First-principles data

[PBE] InGa2Te3, 2D form (remark: doubtful: it includes the strain energy of another functional's geometry): alloy formation energy referenced to the corresponding GaTe and InTe sheets = 7.055 meV atom⁻¹